Task: estimate the HSE06 result for Cl as an interstitial at the interface of Al(001) on Ge(001) (1.55×10¹⁴ per cm²) (remark: another sort of site lies lower; a lone dopant may differ; an idealized interface; the same calculation in r2SCAN failed its lab check).
Answer: relative energy of an interstitial in bulk germanium (main interface site as zero) 2.26 eV, ΔE (interface interstitial minus main interface site) 0.00 eV and relative energy of an interstitial in bulk aluminum (main interface site as zero) 2.67 eV

Q: What does r²SCAN+rVV10 give for the Ba2BiSbO6(01-12)/SrTiO3(100) interface?
A: The minimum interfacial distance is 1.88 Å.

Q: What does r²SCAN+rVV10 give for the SiO2(100) (P41212)/P2O5(100) interface?
A: The work per unit area to separate the interface into two free surfaces is 1.84 J m⁻², the minimum interfacial distance is 1.60 Å and the potential step due to the interface dipole is -0.19 eV.

Q: What does r²SCAN+rVV10 with HSE06 band edges give for Fm-3m VH2(111) on R-3c LaAlO3(0001) (remark: this method failed a lab check: a barrier's change between two metals on one substrate)?
A: The n-type barrier height is 0.39 eV and the p-type barrier height is 4.86 eV.

Task: estimate the r²SCAN with HSE06 band edges result for Sn deposited on GaSb(100) (remark: this method failed a lab check: a barrier's change between two contacts on one III–V crystal; this method failed a lab check: a barrier's change between two nitrides or other such compounds on Si or Ge).
Answer: n-type barrier height 0.12 eV and p-type barrier height 0.42 eV

Q: What does r²SCAN+rVV10 with HSE06 band edges give for AcOCl(001) with a Ti(10-10) overlayer (remark: this method failed a lab check: a barrier's change between two metals on one substrate)?
A: The n-type barrier height is 1.00 eV and the p-type barrier height is 4.69 eV.

Task: estimate the HSE06 result for Mo substituting for Co at the sevenfold-coordinated CoSi2(001)/Si(001) interface (sheet concentration of 1.69×10¹⁴ atoms/cm²) (remark: another sort of site lies lower; a lone dopant may differ; an idealized interface; the same calculation in r2SCAN failed its lab check).
Answer: ΔΦBn (doped − undoped) -0.11 eV

Task: estimate the r²SCAN with HSE06 band edges result for Er3Si5 deposited on Si(111) (remark: this method failed its lab check; 4f levels left out).
Answer: n-type barrier height 0.16 eV and p-type barrier height 0.96 eV

Q: What does r²SCAN+rVV10 with HSE06 band edges give for RbErO2(0001) on top of Ca4As2O(001) (remark: 4f levels left out)?
A: The VBO (film relative to the substrate) is 1.07 eV and the CBO (film relative to the substrate) is 4.30 eV.

Q: What does r²SCAN give for TaV2 deposited on 6H-SiC(000-1)?
A: The interface energy per unit area is 0.08 J m⁻².

Task: estimate the r²SCAN result for Y5Si3 on ZnO(000-1).
Answer: interface energy per unit area -4.69 J m⁻²

Q: What does r²SCAN with hybrid band edges give for amorphous Ti0.6Al0.4O1.8 on SiGe (remark: a learned potential made the glass; this method failed its lab check)?
A: The conduction-edge offset (insulator relative to the semiconductor) is 0.784 eV and the valence-edge offset (barrier for holes) is 3.682 eV.

Task: estimate the r²SCAN result for crystalline ScWN2 on amorphous HfO2 (remark: a learned potential made the glass; this method failed its lab check).
Answer: effective workfunction Φ_eff 3.611 eV

Q: What does r²SCAN give for NbAu2 deposited on SiGe(100)?
A: The interface energy per unit area is 0.95 J m⁻².

Task: estimate the r²SCAN+rVV10 result for a bilayer with SnSe2 on top of CdPSe3.
Answer: interface binding energy 12.35 meV/Å², interface spacing 3.545 Å and interface dipole barrier 0.04 eV

Task: estimate the r²SCAN with HSE06 band edges result for an Os electrode on a-HfSiO4 (remark: a learned potential made the glass; doubtful).
Answer: p-type barrier height 4.126 eV

Q: What does r²SCAN+rVV10 with HSE06 band edges give for a film of Ag(111) on wolframite-structured ZnWO4(010)?
A: The n-type barrier height is 0.71 eV.

Task: estimate the r²SCAN with HSE06 band edges result for largely disordered LuNb on amorphous HfO2 with 2 O/nm² between them (remark: a learned potential made the glass; doubtful).
Answer: p-type barrier height 4.504 eV

Q: What does r²SCAN+rVV10 give for the Ta4AlC3(0001)/Y6WO12(11-20) interface (remark: this method failed a lab check: work of separation)?
A: The work per unit area to separate the interface into two free surfaces is 1.39 J m⁻².

Q: What does r²SCAN+rVV10 give for the Cu(110)/1L-ZrS3 junction (remark: the sheet didn't stay whole)?
A: The unrelaxed W_sep is 2.238 J m⁻², the interfacial separation d_int is 2.227 Å, the WF of the contact is 4.482 eV and the vacuum level shift on adding the 2D layer is 0.694 eV.

Q: What does r²SCAN+rVV10 give for the HfB2(11-20)/Pb2O3(10-2) interface?
A: The minimum interfacial distance is 1.45 Å and the potential step due to the interface dipole is 0.31 eV.

Task: estimate the r²SCAN+rVV10 result for the LaOCl(001)/Al(100) interface (remark: this method missed its lab check).
Answer: bulk static εr of the film material along the surface normal 10.5 and electronic contribution to the film material's bulk dielectric constant along the normal 3.95

Q: What does r²SCAN+rVV10 give for the YH2(111)/Ta2O5(100) interface (remark: this method failed a lab check: work of separation)?
A: The work per unit area to separate the interface into two free surfaces is 1.28 J m⁻².

Task: estimate the r²SCAN+rVV10 result for the SrSn(010)/Sb2TeSe2(0001) interface (remark: this method failed a lab check: work of separation).
Answer: work per unit area to separate the interface into two free surfaces 0.67 J m⁻²